Computed values

Calculations on PaSc2Fe in Cmcm, orthorhombic with DFT (r2SCAN) yield a calculated density of 7.38 g cm⁻³, a formation energy ΔEcp relative to the most competing phases of 56 meV atom⁻¹, a cohesive energy of the solid of 4.79 eV atom⁻¹ and an electronic DOS g(EF) of 1.07 per eV per atom.
Calculations on TiSb12O20 in I23 with DFT (r2SCAN) yield a calculated density of 6.09 g cm⁻³, a formation energy ΔEcp relative to the most competing phases of 83 meV atom⁻¹ and a cohesive energy of the solid of 4.29 eV atom⁻¹.
Calculations on CaInO(BO3) in Pnma, orthorhombic with DFT (r2SCAN) yield a calculated density of 4.52 g cm⁻³, a formation energy ΔEcp relative to the most competing phases of -10 meV atom⁻¹ and a cohesive energy of the solid of 5.79 eV atom⁻¹.
Calculations on PtS2 (platinum disulphide) in R-3m, rhombohedral with r2SCAN+rVV10 yield a calculated density of 7.23 g cm⁻³, a formation energy ΔEcp relative to the most competing phases of 9 meV atom⁻¹ and a cohesive energy of the solid of 4.53 eV atom⁻¹. Measurements on PtS2 (P-3m1) find a cohesive energy of 4.25 eV per atom (heats of formation). Measurements on PtS2 (hexagonal, P-3m1) find a density of 7.85 g/cm³ (298 K).
With DFT (r2SCAN), we obtain for Zn2SnGeP4 in I-4, tetragonal a calculated density of 4.36 g cm⁻³, a formation energy ΔEcp relative to the most competing phases of 7 meV atom⁻¹ and a cohesive energy of the solid of 3.23 eV atom⁻¹.
With hybrid DFT (HSE06), we obtain for Hf2InN in P63/mmc, hexagonal a calculated density of 12.03 g cm⁻³ and a formation energy ΔEcp relative to the most competing phases of -35 meV atom⁻¹.
Calculations on In3SnO6 in R-3, rhombohedral with DFT (r2SCAN) yield a calculated density of 6.88 g cm⁻³, a formation energy ΔEcp relative to the most competing phases of 107 meV atom⁻¹, a cohesive energy of the solid of 4.45 eV atom⁻¹ and an electronic DOS g(EF) of 0.09 per eV per atom.
With r2SCAN+rVV10, we obtain for Li5AsS4Br2 in Amm2, orthorhombic a calculated density of 2.74 g cm⁻³, a formation energy ΔEcp relative to the most competing phases of 21 meV atom⁻¹ and a cohesive energy of the solid of 3.39 eV atom⁻¹.
With DFT (r2SCAN), we obtain for Ti4Ir3 in P-1 a calculated density of 12.20 g cm⁻³, a formation energy ΔEcp relative to the most competing phases of 22 meV atom⁻¹, a cohesive energy of the solid of 6.59 eV atom⁻¹ and an electronic DOS g(EF) of 0.54 per eV per atom.
With DFT (r2SCAN), we obtain for Ac6OsO12 in R-3, rhombohedral a calculated density of 8.66 g cm⁻³, a formation energy ΔEcp relative to the most competing phases of 9 meV atom⁻¹ and a cohesive energy of the solid of 6.45 eV atom⁻¹.
With r2SCAN+rVV10, we obtain for Zr2GeTe in P63/mmc, hexagonal a calculated density of 7.06 g cm⁻³, a formation energy ΔEcp relative to the most competing phases of -26 meV atom⁻¹, a cohesive energy of the solid of 5.65 eV atom⁻¹ and an electronic DOS g(EF) of 0.28 per eV per atom.
With DFT (r2SCAN), we obtain for Hf4C3 in C2/m, monoclinic a calculated density of 12.48 g cm⁻³, a formation energy ΔEcp relative to the most competing phases of 13 meV atom⁻¹, a cohesive energy of the solid of 7.87 eV atom⁻¹ and an electronic DOS g(EF) of 0.29 per eV per atom.